Calculated properties

Compound  Symmetry  Theory  Allen-Dynes logarithmic average frequency ω_ln calculated with the r2SCAN functional [meV]  r2SCAN-calculated λ × mean-squared phonon energy [meV²]
HfGe2  Cmcm  r2SCAN meta-GGA  16.3  118